Calculated properties

At the r²SCAN level, an O atom (bonded to 2 Ga and 1 Zn; 2.98 Å from the defect) at interstitial H (charge -1; as a hydroxyl; nearest metals Zn at 2.4 Å, Zn at 2.5 Å, Zn at 2.6 Å, In at 3.3 Å and Ga at 3.4 Å) in amorphous InGaZnO4 of low density (5.53 g/cm³) (remark: such values missed their lab check; a learned potential made the glass; it may ionize in a larger cell; metals trap two of the electrons, and in HSE06 such forms are almost never as stable as charge +1; includes a lasting rearrangement of the glass) shows a ¹⁷O quadrupolar coupling constant C_Q of 4.61 MHz and an asymmetry parameter η of the electric field gradient tensor of 0.31.